Simulation summary

When an O atom (bonded to 2 In and 1 Ga; 3.99 Å from the defect) (the lower in coupling of 2 such) at an O vacancy holding one H (charge -1; as H on metal; the missing O was bonded to 4 In; nearest metals In at 2.0 Å, In at 2.2 Å, In at 2.4 Å, In at 2.6 Å and Ga at 3.4 Å) in amorphous In-Ga oxide (In:Ga = 2:1) is calculated with HSE06 on r²SCAN geometries (remark: such values missed their lab check; a learned potential made the glass; it may ionize in a larger cell; metals trap two of the electrons, and in HSE06 such forms are almost never as stable as charge +1; includes a lasting rearrangement of the glass), the nuclear quadrupole coupling constant C_Q of ¹⁷O is 5.56 MHz.

We ran r²SCAN+rVV10 on the reaction O-H* + ZrCp(NMe2)3 → O-Zr(C5H5)(NMe2)2* + HNMe2 (first ligand exchange) on hydroxylated m-HfO2(-111) (2.3 terminal OH, 2.3 bridging OH and 2.3 H2O per nm²) (1.31 nm² surface cell) (remark: not checked against measurements) and found that its reactant adsorption energy (negative if bound) is -1.10 eV, its net reaction energy including product desorption, from separated reactants to separated products is -1.66 eV and its energy change from separated reactants to products still adsorbed on the surface is -1.31 eV.

We ran DD-r²SCAN on the phosphorus-antimony pair (P(Ge)–Sb(Ge)) in germanium (spin-polarized, total moment 1 μB at charge state +1 and 0 μB at charge state 0) (remark: one charge is never the lowest (negative U); it has rearranged away from the named sites; the pair isn't bound at some charges; one vibration describes it poorly; such values missed their lab check) and found that its effective harmonic phonon energy of the q = +1 potential energy curve in the +1/0 configuration coordinate diagram is 16 meV and its effective harmonic phonon energy of the q = 0 potential energy curve in the +1/0 configuration coordinate diagram is 18 meV.

When cobalt incorporated on the aluminum sublattice (Co(Al)) in α-alumina (charge -1, spin 3/2, about C3 symmetry, nucleus: Al with 6 O at 1.89 to 1.93 Å, 2.7 Å from the atom with the most spin) is calculated with HSE, the ²⁷Al nuclear quadrupole coupling constant (NQCC) is 1.23 MHz, the η_EFG is 0.00, the atomic spin population (Voronoi partitioning) is -0.001 electrons and the p contribution to the site's PAW-sphere spin magnetisation is -0.001 electrons.

When the reaction CF3CO* → CF2CO* + F* on Rh(100) is calculated with r²SCAN+rVV10//rev-vdW-DF2 (remark: not checked against measurements), the reaction energy with each species adsorbed separately is -0.13 eV.

When magnesium incorporated on the hafnium sublattice (Mg(Hf)) in hafnium nitride (No. 225) (chemical-potential range limited by precipitation of the pure elements or by vacancies forming spontaneously, without other compounds as competing phases) is calculated with r²SCAN (remark: not checked against measurements), the solution energy of Mg under Hf-rich conditions, relative to bulk Mg is 0.15 eV and the solution energy of Mg under N-rich conditions, relative to bulk Mg is -0.74 eV.

When the silicon-vacancy pair (Si(La)–v(O)) in hexagonal lanthanum oxide (charge +2, spin 1/2, on the O site with 6 La at a mean 2.73 Å, about Cs symmetry, nucleus: O with 1 Si at 1.65 Å and 3 La at 2.65 to 2.84 Å, 5.35 Å from the atom with the most spin, mean of 2 alike) is calculated with r²SCAN on HSE06 geometries (remark: in a test radical the isotropic part was over 25% off the all-electron value), the ¹⁷O Fermi contact term is -7.05 MHz and the anisotropic part b of the ¹⁷O hyperfine interaction (A∥ = a_iso + 2b) is -1.45 MHz.

When hydrogen interstitial (H_i) in amorphous In-Si oxide with In:Si = 14:1 (N = 152 atoms, sample 5) is calculated with HSE06 (relaxed in HSE06) + transition-state theory with r²SCAN prefactors (remark: a learned potential made the glass; the activation energy is too high, to judge by measurements on In-Ga-Zn oxides), the activation energy Ea for diffusion of the defect with charge +1 between 100 and 400 °C is 1.30 eV and the base-10 logarithm of the diffusivity prefactor D0 in cm²/s in the +1 charge state, 100–400 °C is -1.7.

When an ordered monolayer of the silanetriol C7H10O3Si (O-H* + R-Si(OH)3 → O-Si(OH)2R* + H2O, R = benzyl) on SiO2(0001) (α-quartz, 9.7 geminal SiOH/nm²) is calculated with r²SCAN+rVV10 on rev-vdW-DF2 geometries (remark: not checked against measurements; the silanes aren't cross-linked; a small difference, which magnifies errors; at one density or more, includes a rearrangement of the surface), the ΔE per added molecule (3.25 → 4.87 molecules/nm², ΔE < 0 favorable) is -0.8 eV.

We ran r²SCAN+rVV10 on a bilayer of GaSe-type In2SeTe (Se-In-In-Te from the bottom) on GaSe-type In2SeTe (Te-In-In-Se from the bottom) with its upper layer shifted 5/12 of the cell's long diagonal from AbbA AbbA stacking (sites lettered from the bottom, anions in capitals, AbbA BccB is at 1/3) (remark: not checked against measurements) and found that its stacking energy relative to AbbA BccB is 14.35 meV per unit cell, its interlayer distance between facing atomic planes is 3.127 angstrom and its out-of-plane potential difference (top minus bottom, in vacuum) is 16.5 mV.

When an In atom (bonded to 5 O and 1 H; to 6 O without the defect; 1.97 Å from the defect) at an O vacancy holding one H (charge +1; as H on metal; the missing O was bonded to 1 In, 2 Ga and 1 Zn; nearest metals Ga at 1.8 Å, Zn at 1.8 Å, In at 2.2 Å, Ga at 2.9 Å and In at 3.7 Å) in amorphous mixed oxide of indium, gallium and zinc in the atomic proportions 2:1:1 is calculated with HSE06 on r²SCAN geometries (remark: such values missed their lab check, which had only other elements; a learned potential made the glass), the ¹¹⁵In NQCC (C_Q) is 233 MHz.

We ran DD-PBE0 on HSE06 geometries on the phosphorus-phosphorus pair (P(Si)–P(Si)) in sinoite (disilicon dinitride oxide) (charge +1, spin 1/2, about C1 symmetry, nucleus: Si with 1 O at 1.61 Å and 3 N at 1.71 to 1.75 Å, 3.01 Å from the atom with the most spin) (remark: this charge is never the stable one) and found that its atomic spin population (Voronoi partitioning) is 0.009 electrons.